crystal & case & theory & remark & E(TS) − E(adsorbed reactants) [eV] & overall energy barrier (largest increase from any state to a subsequent one, including desorption) [eV] \\
\hline
β-Si3N4(0001) with 6.0 OH and 6.0 NH per nm² & etch step (*N)2(*NH)Si(OH) + HF(g) + NH3(g) → (*N)(*NH)SiF(OH) + *NH + NH3(g) (HF breaking the Si-N back bond (to *N), with NH3 as the proton's relay), 1.50 nm² cell & RPBE//r²SCAN+rVV10 & r2SCAN+rVV10 missed its lab check on barriers; a higher saddle may lie on the way; a proton is already shared or passed in the adsorbed state; the saddle covers only a later part of the step; the surface is metastable, as it has a lower form & 1.68 & 1.68 \\